1. Li4InGe (P-6m2): PET-MAD-S 1.6 (machine-learned potential) V/N 17.0 A^3/atom
2. cubic perovskite lithium barium fluoride: GGA-PBE V/N 13.1 A^3/atom